* Ni4Au3 in I4/mmm: PBEsol K<sub>0</sub> 194 GPa
* MgCd<sub>2</sub>Zn<sub>3</sub>Se<sub>6</sub> in Cm: PBEsol K<sub>0</sub> 56 GPa
* ordered BaAs<sub>2.5</sub>P<sub>0.5</sub> in Cm: r2SCAN K<sub>0</sub> 40 GPa
* Ni3Pd3InSn in Pm: MACE-MPA-0 (machine-learned potential) K<sub>0</sub> 137 GPa
* SrRh<sub>2</sub>As<sub>2</sub> in P2<sub>1</sub>/c: MACE-MPA-0 (machine-learned potential) K<sub>0</sub> 60 GPa
* HgBiAs in R3m: PBEsol K<sub>0</sub> 26 GPa
* ordered Ba<sub>2.5</sub>Sr<sub>1.5</sub>CaZn in Imm2: PET-OMat-S (machine-learned potential) K<sub>0</sub> 12 GPa
* AgAuAl2O4 in P-6m2: PBEsol K<sub>0</sub> 182 GPa